Calculated properties

Crystal  Space group  Case  Functional  Remark  Result  measured
Fe3NiP  Pm-3m  -  DFT (PBE)  -  DOS at E_F 1.203 states/eV per atom; spin polarisation near the Fermi level -66.03 %; highest spin moment of any atom 2.079 μB  -
ordered In0.5Ga0.5Bi  R3m  -  DFT (PBEsol)  -  DOS at E_F 0.115 states/eV per atom  -
Zr3N  R-3c  -  DFT (PBE)  -  DOS at E_F 0.826 states/eV per atom  -
CSi3  P-4m2  -  DFT (PBE)  -  DOS at E_F 0.113 states/eV per atom  -
ordered Hg3P0.5As1.5  R-3m  at the lattice parameters of Cd6PAs3  DFT (r2SCAN)  -  DOS at E_F 0.420 states/eV per atom  -
N3NbTa2  P-62m  under 8 GPa  DFT (r2SCAN)  -  DOS at E_F 0.100 states/eV per atom  -
Fe4Ni  C2/m  (100) biaxial strain, ε_∥ = +3%, ε_⊥ = 0  DFT (PBE)  -  DOS at E_F 0.892 states/eV per atom; spin polarisation near the Fermi level -62.64 %; highest spin moment of any atom 2.660 μB; E_strain 20.39 meV atom⁻¹; mean biaxial stress (tension positive) 8.839 GPa  -
AuPdSn8  C222  -  DFT (PBEsol)  doubtful  DOS at E_F 0.446 states/eV per atom  -
SnGe  I-4m2  +2% uniaxial strain along [110]  DFT (r2SCAN)  -  DOS at E_F 0.416 states/eV per atom; average Fermi velocity 13.16 10⁵ m/s; E_strain 3.449 meV atom⁻¹; uniaxial tensile stress (negative in compression) 2.385 GPa  -
ordered Pb3P0.5As1.5  R-3m  -  LAK  doubtful  DOS at E_F 0.089 states/eV per atom  -
Te  Pm-3m  (001) biaxial strain, ε_∥ = -3.6%, ε_⊥ = 0  DFT (PBEsol)  doubtful  DOS at E_F 0.505 states/eV per atom; E_strain 42.21 meV atom⁻¹  -
HfSi2V  Cmmm  -  DFT (PBE)  -  DOS at E_F 0.528 states/eV per atom; average Fermi velocity 3.853 10⁵ m/s  -
PdPtGe2  P4mm  started as P4mm  DFT (PBE)  -  DOS at E_F 0.161 states/eV per atom; average Fermi velocity 9.495 10⁵ m/s  -
ScCd3Ag4  Im-3m  -  DFT (PBEsol)  -  DOS at E_F 0.511 states/eV per atom  -
CoTe2  P63/mmc  -  LAK  -  DOS at E_F 0.443 states/eV per atom  -
CoFe  Imma  Imma symmetry before relaxation  DFT (PBEsol)  -  DOS at E_F 0.650 states/eV per atom; average Fermi velocity 4.152 10⁵ m/s; spin polarisation near the Fermi level -52.17 %; highest spin moment of any atom 2.786 μB  CoFe (CuZn type, Pm-3m): ordered moment 3 μB (for Fe, ordered state)